First-principles data

Q: What does r2SCAN+rVV10 give for tetrakis(dimethylamido)molybdenum adsorbed on a full inhibitor layer of aniline (bound by aniline → C6H6N* + ½ H2; 2.7 per nm²), less one molecule per cell, on bare W(110) (1.48 nm² cell) (remark: its electronic state is in doubt)?
A: The shortest distance from the molecule's H to the surface's W is 3.22 Å, the height of the precursor's Mo above the undisturbed layer's top heavy atom is 3.5 Å and the net Bader charge of the adsorbed molecule is 0.12 e.